a-In-Zn-O (cation ratio In:Zn = 5:1), O atom (bonded to 3 In; to 3 In and 1 Zn without the defect; 1.53 Å from the defect) at interstitial H (charge +1; as a hydroxyl; nearest metals Zn at 2.5 Å, Zn at 2.5 Å, In at 2.7 Å, In at 2.7 Å and In at 2.8 Å) by HSE06 on r2SCAN geometries (remark: such values missed their lab check; a learned potential made the glass) -> quadrupole coupling C_Q of ¹⁷O 2.82 MHz
Mo3 Si1 [No. 223], P diffusing interstitially, highest saddle point for 3D diffusion, P coordinated by 5 Mo and 2 Si, host Mo displaced from lattice sites by DFT-r2SCAN -> vibrational energy ħω of P in the fixed host (lower of two modes across the path) 42 meV, vibrational energy ħω of P in the fixed host (higher of two modes across the path) 70 meV
Nb1 P1 [No. 109], freestanding 1.75 nm thick membrane with (112) surface orientation, made, 16 atomic layers thick, inequivalent surfaces, Nb termination on top, current in the [11-1] direction at 300 K by RPBE on rescaled r2SCAN geometries (remark: not checked against measurements; functionals differ widely on its moments) -> ballistic conductance per width (Fermi level shifted by -0.2 eV) 3.33 G₀/nm, ballistic conductance per width (Fermi level shifted by -0.1 eV) 2.95 G₀/nm, ballistic conductance per width (Fermi level shifted by +0.1 eV) 3.40 G₀/nm, ballistic conductance per width (Fermi level shifted by +0.2 eV) 4.92 G₀/nm
amorphous InGaZnO4 with 6.9 OH per nm², band of the bend of OH bonded to Ga (the higher in wavenumber of 2 such; one mode per cell) at the reacting site before the step O-H* + O-ZnEt* → (O)2Zn* + C2H6 (earlier: ZnEt2 binds at O-H and loses Et as C2H6), 1.2 nm² cell by r2SCAN+rVV10 (remark: not checked against measurements; one small patch, and a learned potential made the glass) -> infrared intensity (per cell, field normal to the surface) 17 km/mol
Al-doped ZnSe (F-43m, 3.4×10²⁰ cm⁻³, 1.56% of Zn sites substituted), periodically repeated neutral dopants, lattice constants fixed at the undoped r2SCAN values by DFT-r2SCAN (remark: the same calculation in HSE06 missed its lab check) -> change from spin-orbit coupling in the optical effective mass (undoped host with as many electrons in rigid bands) 0.0 %
an O vacancy near the interface of orthorhombic HfO2(100) on amorphous Al2O3, 3.9 Å into the amorphous Al2O3 from interface 2, at a site bonded to 3 Al, Fermi level at the VBM of orthorhombic HfO2, against O2 molecules by DFT-r2SCAN (remark: one site in one model; a nearby site is lower; a lower state of another sort isn't counted; includes a wider rearrangement of the stack; not converged with the cell's size; a lower structure may be missing; not checked against measurements) -> formation energy (charge +2) 0.07 eV
a free-standing (001) film of 6 cation layers cut from monoclinic (P21/c) Hf0.5Zr0.5O2, Hf and Zr in alternate planes, 2×1 cell, bare, doped with 1 Ca for Hf and 1 O vacancy per 53 Å² cell, dopants in the second cation layer at the face with the lower vacuum level before doping by PBEsol on r2SCAN+rVV10 geometries (remark: the same calculation in r2SCAN+rVV10 missed its lab check) -> segregation energy from the film's middle (negative if favorable) -0.560 eV per Ca
Ta at the Σ13 (320)[001] symmetric tilt grain boundary in fcc Cu, A = 0.69 nm² per solute by RPBE (remark: the same calculation in r2SCAN missed its lab check) -> segregation energy from a substitutional site in bulk Cu (negative if bound) (most stable site) -0.59 eV
third activated complex formed as the OH⁻ ion breaks the Si–N bond of Si(NH2)2(OH)-NHSiH3 (a cluster mimicking silicon nitride) in aqueous solution, 4 further explicit waters, etchant at 1 mol/L, associative path; at this point: H transfer by B3LYP-D4/C-PCM -> Si-N distance (bond to the leaving group) 1.935 Å, magnitude of the imaginary frequency 923 cm-1
hydroxylated wurtzite ZnO(0001), with 5.6 bridging OH per nm², ordered monolayer of the silanetriol C18H40O3Si (O-H* + R-Si(OH)3 → O-Si(OH)2R* + H2O, R = octadecyl), 3.7 molecules per nm², 2 per cell by rev-vdW-DF2 (remark: this kind of calculation missed its lab check; the polar slab has an unscreened field; such tilts were far too large; the silanes aren't cross-linked; protons moved, so the layer isn't quite the equation's product; includes a rearrangement of the surface) -> mean tilt of the tails from the surface normal 50.5 degrees
Si(100)-(2×1), with one NH2 and one H on each dimer, and every NH2 on the same side of the row, band of the C-C stretch of CH3 bonded to C (mixed with the N-C stretch of CH2 bonded to C and N; the lower in wavenumber of 2 such; 2 modes per cell) at the reacting site after the step N-H* + Hf(NEtMe)4 → N-Hf(NEtMe)3* + HNEtMe, 1.2 nm² cell by DFT-PBEsol (remark: not checked against measurements; the product may have lower forms; rough, from few k-points) -> infrared intensity (per cell, summed over both in-plane directions) 99 km/mol
Pd2 Si1 [No. 189], Mo solute, rich limits from the elemental reference phases or the onset of spontaneous vacancy formation, neglecting secondary compound phases by optB86b-vdW on r2SCAN geometries (remark: not checked against measurements; a lower, disordered structure isn't counted; this route is in doubt) -> equilibrium activation energy of diffusion as an interstitial, from its most stable site (Pd-rich) 2.81 eV, equilibrium activation energy of diffusion as an interstitial, from its most stable site (Si-rich) 3.46 eV
monolayer CdCl2 on monolayer ZrSe2 (parallel, AbC AbC stacking), stacking listed bottom to top, anions in uppercase, layers strained to a common in-plane lattice constant by rev-vdW-DF2 (remark: not checked against measurements) -> electrostatic potential step (vacuum above minus below) 62.6 mV, interlayer shear mode of rigid layers 16.4 cm-1, interlayer breathing mode of rigid layers 31.4 cm-1
reaction of TaF5 with CH3SH to form Ta(CH3S)F4 and HF in the gas phase by r2SCAN-D4//ωB97X-D3(BJ) (remark: the same calculation in ωB97M-V missed its lab check on transition metals' reaction enthalpies) -> reaction enthalpy at 298 K 65.3 kJ/mol
gaseous RuF2(CO)4, name: tetracarbonyldifluororuthenium by G0W0@ωB97X-D3(BJ)//ωB97X-D3(BJ) (remark: not checked against measurements) -> binding energy of occupied level 13 (counted from the highest, with levels of like energy grouped) 20.7 eV, binding energy of occupied level 14 (counted from the highest, with levels of like energy grouped) 33.0 eV, binding energy of occupied level 15 (counted from the highest, with levels of like energy grouped) 36.4 eV
Si3H8* → SiH3SiH2SiH2* + H* on tetragonal MoSi2(112), Si-terminated, 2.4 (CH3)3CN nm⁻² precoverage, in-plane cell area 1.65 nm² by RPBE//rev-vdW-DF2 (remark: the clean surface's cell may differ in width) -> energy of the transition state less that on the clean surface, both relative to the gas 0.93 eV
a-In-Zn-O (cation ratio In:Zn = 2:1), Zn atom (bonded to 4 O; 3.81 Å from the defect) at an O vacancy (charge +2; the missing O was bonded to 3 In and 1 Zn; nearest metals In at 2.0 Å, Zn at 2.4 Å, In at 2.5 Å, In at 2.6 Å and Zn at 3.2 Å) by LAK on r2SCAN geometries (remark: such values missed their lab check; a learned potential made the glass) -> quadrupole coupling C_Q of ⁶⁷Zn -21.1 MHz
Al7 B1 N8 [No. 8], Pd at the B position (PdB), alloy with an ordered atomic arrangement by DFT-HSE06 -> distance from the Pd atom to its nearest neighbour, N (charge -2) 2.17 Å, displacement of the Pd atom from the lattice site (charge -2) 0.22 Å, distance from the Pd atom to its nearest neighbour, N (charge -3) 2.28 Å, displacement of the Pd atom from the lattice site (charge -3) 0.30 Å
acidic Si–C hydrolysis (cluster: Si(OH)3-CH3, model for: low-k SiCOH, etchant: aq. H3O⁺), reactants plus 4 explicit H2O, etchant conc. 1 M, dissociative mechanism by LC-ωPBE-D3(BJ)/SMD//B3LYP-D4 (remark: this method missed its lab check; the change with temperature is unreliable; a structure keeps a stray imaginary mode; probably too high, as the hydronium must stay beside the bond) -> log10 of the Eyring rate per bond in s⁻¹ (80 °C, 1 mol/L of etchant) -13.6, log10 of the Eyring rate per bond in s⁻¹ (160 °C, 1 mol/L of etchant) -10.3
ordinary C-C bond with 2 additional hydrogen atoms close to the interface between SiO2 and the polar surfaces of 4H-SiC, model 4, 4H-SiC(0001) Si-face/SiO2, interface no. 1, 1.1 Å on the semiconductor side by DFT-r2SCAN (remark: one site in one model; the passivant doesn't stay bonded at the defect; its depth differs with its charge; not checked against measurements) -> binding energy (positive if bound) relative to 2 separate atoms of interstitial H 7.2 Å into the 4H-SiC (Fermi level at the VBM of 4H-SiC) 2.30 eV
amorphous InGaZnO_x (In/Ga/Zn molar ratio 2/1/3), O atom (bonded to 1 In and 3 Zn at 1.93 to 2.11 Å), non-defective cell, melt-quench realization 3 by r2SCAN with semicore states (remark: such values missed their lab check; a learned potential made the glass) -> quadrupole coupling C_Q of ¹⁷O 2.22 MHz
adsorbate-free Rh(111) surface, ordered monolayer of the amine C6H7N (R-NH2 → RNH2*, R = phenyl), Γ = 4.6 molecules nm⁻², 2/cell by r2SCAN+rVV10 on rev-vdW-DF2 geometries (remark: not checked against measurements) -> work function of the uncoated surface 5.25 eV
hydroxylated monoclinic ZrO2(-111), with 4.5 bridging OH per nm², C atom (bonded to 3 H and C; one of 4 alike) of intact adsorbed Zr(NEtMe)4, coverage 0.75 per nm² by r2SCAN+rVV10 (remark: a bond of the surface opens) -> shortest bond length C-H 1.08 Å, longest bond length C-H 1.09 Å, bond length C-C 1.52 Å, height above the adsorbate-free surface's top heavy atom 2.6 Å
a-In-Ga-O (cation ratio In:Ga = 2:1), Ga atom (bonded to 5 O; 2.93 Å from the defect) at interstitial H (charge -1; as H on metal; nearest metals In at 1.8 Å, Ga at 2.5 Å, Ga at 2.8 Å, Ga at 2.9 Å and Ga at 3.0 Å) by DFT-r2SCAN (remark: not checked against measurements; a learned potential made the glass; usually not the lowest form at this charge; includes a lasting rearrangement of the glass; without the cell's charged background, about 0.2 eV higher per unit of positive charge; with the core hole its sign may differ) -> initial-state Ga 1s binding-energy shift (relative to its element's mean in the defect-free film) 0.27 eV, initial-state Ga 1s binding-energy shift (relative to the same atom without the defect) 0.19 eV